First-principles data

1. HfGeO$_{4}$ (hafnium germanate) (space group I4$_{1}$/amd, no. 141): r2SCAN conduction-band effective mass 0.47 m0
2. Al$_{2}$Te$_{2}$BrI (space group P1, no. 1): r2SCAN+rVV10 conduction-band effective mass 0.39 m0
3. Rb2K2BeAs2 (space group R-3m): WC conduction-band effective mass 0.22 m0
4. GaSe$_{2}$ (space group P$\bar{1}$, no. 2), nanosheet, number of layers: 1: rVV10 conduction-band effective mass 0.32 m0
5. BaCa$_{2}$MgSi$_{2}$O$_{8}$ (space group P$\bar{3}$, no. 147): optPBE-vdW conduction-band effective mass 0.42 m0
6. PbCd$_{3}$Se$_{2}$TeS (space group Fmm2, no. 42): r2SCAN conduction-band effective mass 0.27 m0
7. Bi$_{2}$Ge$_{2}$O$_{7}$ (space group C2/m, no. 12): r2SCAN+D3(BJ) conduction-band effective mass 0.48 m0
8. Cd4SeTeS2 (space group Amm2): r2SCAN conduction-band effective mass 0.11 m0
9. SrCa$_{3}$Ge$_{2}$S$_{8}$ (space group C2, no. 5): PBEsol conduction-band effective mass 0.57 m0
10. Ca$_{2}$Pd$_{2}$TeSeO$_{12}$ (space group C2, no. 5): PBEsol conduction-band effective mass 2.66 m0
11. Ag$_{2}$HgSnS$_{3}$Te (space group Cm, no. 8): HSE06 conduction-band effective mass 0.11 m0
12. RbPt$_{2}$Se$_{3}$ (space group R$\bar{3}$m, no. 166): HSE06 conduction-band effective mass 0.38 m0
13. ZnHfN$_{2}$ (space group I$\bar{4}$2d, no. 122): PBEsol conduction-band effective mass 0.60 m0
14. SrLaAgSTe$_{2}$ (space group Cmcm, no. 63): PBEsol+D3 conduction-band effective mass 0.64 m0
15. Te$_{4}$BiAs$_{3}$Cl$_{4}$ (space group Cm, no. 8): r2SCAN+D3(BJ) conduction-band effective mass 0.24 m0
16. CdI2-type calcium iodide (space group P$\bar{3}$m1, no. 164), nanosheet, layer count 4: rVV10 conduction-band effective mass 0.57 m0
17. Mg$_{2}$GeO$_{4}$ (magnesium orthogermanate) (space group P$\bar{3}$m1, no. 164): LDA conduction-band effective mass 0.38 m0
18. Sr$_{3}$PSb (space group Pmmn, no. 59): HSE06 conduction-band effective mass 0.49 m0
19. K$_{3}$MgZn$_{2}$As$_{3}$O$_{12}$ (space group C2, no. 5): r2SCAN conduction-band effective mass 0.49 m0
20. ScCuOS (space group R$\bar{3}$m, no. 166): PBEsol conduction-band effective mass 1.31 m0
21. ZnGa$_{4}$As$_{4}$S (space group R3m, no. 160): HISS+SOC conduction-band effective mass 0.09 m0
22. SrB$_{2}$C$_{2}$ (space group I4/mcm, no. 140): r2SCAN conduction-band effective mass 0.89 m0
23. WSSe (space group Pm, no. 6): LDA conduction-band effective mass 0.52 m0
24. In$_{2}$Al$_{2}$PSbAs$_{2}$ (space group Cmm2, no. 35): TASK conduction-band effective mass 0.17 m0